Computed values

[PBE0-D3(BJ)] gas-phase reaction VEtCl3 → VCl3 + Et: BDE_298 = 159.4 kJ mol⁻¹, ΔrS(298 K, 1 bar) = 181 J/(mol K)
[r2SCAN-D4//PBE0-D3(BJ)] gas-phase reaction ReCp(CO)2(PEt3) → ReCp(CO)2 + PEt3 (remark: not checked against measurements): BDE_298 = 304.0 kJ mol⁻¹
[ωB97M(2)//PBE0-D3(BJ)] the gas-phase reaction BCl2(OPh) → BCl2 + OPh (remark: not checked against measurements): BDE_298 = 488.2 kJ mol⁻¹
[PBE0-D3(BJ)] gas-phase reaction SiEt2 → SiEt + Et: BDE_298 = 281.9 kJ mol⁻¹, ΔrS(298 K, 1 bar) = 184 J/(mol K)
[r2SCAN-D4//PBE0-D3(BJ)] gas-phase reaction TeH(SiH3) → TeH + SiH3 (remark: spin-orbit coupling is treated only roughly): BDE_298 = 247.5 kJ mol⁻¹
[CCSD(T)//PBE0-D3(BJ)] gas-phase reaction WCl5(NMe3) → WCl5 + NMe3 (remark: spin-orbit coupling is treated only roughly): BDE_298 = 108.6 kJ mol⁻¹
[PBE0-D3(BJ)] the gas-phase reaction PH3 → PH2 + H: BDE_298 = 332.5 kJ mol⁻¹, ΔrS(298 K, 1 bar) = 117 J/(mol K)
[ωB97M-V//PBE0-D3(BJ)] gas-phase reaction Li(NH2) → Li + NH2 (remark: not checked against measurements): BDE_298 = 309.4 kJ mol⁻¹, reaction Gibbs energy, ΔrG, at T = 298 K and p = 1 bar = 277 kJ mol⁻¹, reaction Gibbs energy, ΔrG, at T = 500 K and p = 1 bar = 255 kJ mol⁻¹, reaction Gibbs energy, ΔrG, at T = 700 K and p = 1 bar = 233 kJ mol⁻¹
[r2SCAN-D4//PBE0-D3(BJ)] gas-phase reaction Zn(OiPr)2 → Zn(OiPr) + OiPr (remark: not checked against measurements): BDE_298 = 338.3 kJ mol⁻¹
[r2SCAN-D4//PBE0-D3(BJ)] gas-phase reaction Ru(vtms)(CO)4 → Ru(vtms)(CO)3 + CO, vtms: vinyltrimethylsilane (remark: this method missed its lab check): BDE_298 = 136.7 kJ mol⁻¹
[r2SCAN-D4//PBE0-D3(BJ)] gas-phase reaction BH2(OMe) → BH2 + OMe (remark: not checked against measurements): BDE_298 = 554.1 kJ mol⁻¹
[ωB97M(2)//PBE0-D3(BJ)] gas-phase reaction NH2Br → NHBr + H (remark: not checked against measurements): BDE_298 = 392.2 kJ mol⁻¹
[r2SCAN-D4//PBE0-D3(BJ)] gas-phase reaction ZnCl(StBu) → ZnCl + StBu (remark: not checked against measurements): BDE_298 = 322.5 kJ mol⁻¹
[CCSD(T)//PBE0-D3(BJ)] gas-phase reaction GeMe3(SH) → GeMe3 + SH (remark: not checked against measurements): BDE_298 = 349.1 kJ mol⁻¹
[r2SCAN-D4//PBE0-D3(BJ)] gas-phase reaction Al(NMe2)2(OH) → Al(NMe2)2 + OH (remark: not checked against measurements): BDE_298 = 516.9 kJ mol⁻¹
[ωB97M(2)//PBE0-D3(BJ)] gas-phase reaction GeMe3(SiMe3) → GeMe3 + SiMe3: BDE_298 = 319.0 kJ mol⁻¹
[ωB97M(2)//PBE0-D3(BJ)] gas-phase reaction Pt(acnac)2 → Pt(acnac) + acnac, acnac: 4-methylamino-3-penten-2-onato (remark: not checked against measurements): BDE_298 = 496.8 kJ mol⁻¹
[PBE0-D3(BJ)] gas-phase reaction Hf(OMe)4(C2H4) → Hf(OMe)4 + C2H4 (remark: not checked against measurements; a ligand is only loosely held): BDE_298 = 10.9 kJ mol⁻¹, ΔrS(298 K, 1 bar) = 104 J/(mol K)
[ωB97M(2)//PBE0-D3(BJ)] gas-phase reaction Cu(hfac)2(NH3) → Cu(hfac)2 + NH3, hfac: hexafluoroacetylacetonato (remark: this method missed its lab check): BDE_298 = 60.2 kJ mol⁻¹
[r2SCAN-D4//PBE0-D3(BJ)] the gas-phase reaction ScCl2(SH) → ScCl2 + SH (remark: not checked against measurements): BDE_298 = 382.8 kJ mol⁻¹
[ωB97M-V//PBE0-D3(BJ)] the gas-phase reaction Mo(O)Me4 → Mo(O)Me3 + Me: BDE_298 = 131.0 kJ mol⁻¹, reaction Gibbs energy, ΔrG, at T = 298 K and p = 1 bar = 77 kJ mol⁻¹, reaction Gibbs energy, ΔrG, at T = 500 K and p = 1 bar = 41 kJ mol⁻¹, reaction Gibbs energy, ΔrG, at T = 700 K and p = 1 bar = 5 kJ mol⁻¹
[ωB97M-V//PBE0-D3(BJ)] gas-phase reaction Sn(dmae)2 → Sn(dmae) + dmae, dmae: 2-dimethylaminoethoxo (remark: not checked against measurements): BDE_298 = 394.9 kJ mol⁻¹, reaction Gibbs energy, ΔrG, at T = 298 K and p = 1 bar = 328 kJ mol⁻¹, reaction Gibbs energy, ΔrG, at T = 500 K and p = 1 bar = 281 kJ mol⁻¹, reaction Gibbs energy, ΔrG, at T = 700 K and p = 1 bar = 235 kJ mol⁻¹
[ωB97M(2)//PBE0-D3(BJ)] gas-phase reaction La(SiH3)3 → La(SiH3)2 + SiH3 (remark: not checked against measurements): BDE_298 = 221.7 kJ mol⁻¹
[r2SCAN-D4//PBE0-D3(BJ)] the gas-phase reaction BH2(NEtMe) → BH(NEtMe) + H (remark: not checked against measurements): BDE_298 = 422.1 kJ mol⁻¹
[CCSD(T)//PBE0-D3(BJ)] gas-phase reaction Ga(MeCp)3 → Ga(MeCp)2 + MeCp (remark: not checked against measurements): BDE_298 = 249.1 kJ mol⁻¹
[CCSD(T)//PBE0-D3(BJ)] the gas-phase reaction MoO2H2 → MoO2H + H (remark: not checked against measurements): BDE_298 = 300.6 kJ mol⁻¹
[PBE0-D3(BJ)] the gas-phase reaction GeCl2(NMe3) → GeCl2 + NMe3 (remark: not checked against measurements): BDE_298 = 111.4 kJ mol⁻¹, ΔrS(298 K, 1 bar) = 165 J/(mol K)
[CCSD(T)//PBE0-D3(BJ)] gas-phase reaction RuI2 → RuI + I (remark: not checked against measurements; spin-orbit coupling is treated only roughly; the program warned about an electronic state): BDE_298 = 272.7 kJ mol⁻¹
[CCSD(T)//PBE0-D3(BJ)] gas-phase reaction IrCl(cod) → Ir(cod) + Cl, cod: 1,5-cyclooctadiene (remark: not checked against measurements): BDE_298 = 448.9 kJ mol⁻¹
[CCSD(T)//PBE0-D3(BJ)] gas-phase reaction AsH2(nPr) → AsH2 + nPr: BDE_298 = 257.6 kJ mol⁻¹
[ωB97M(2)//PBE0-D3(BJ)] gas-phase reaction Y(Me-amd)3 → Y(Me-amd)2 + Me-amd, Me-amd: N,N'-dimethylacetamidinato (remark: not checked against measurements): BDE_298 = 478.8 kJ mol⁻¹
[r2SCAN-D4//PBE0-D3(BJ)] the gas-phase reaction SiCl4(NHMe2) → SiCl4 + HNMe2 (remark: not checked against measurements): BDE_298 = 16.8 kJ mol⁻¹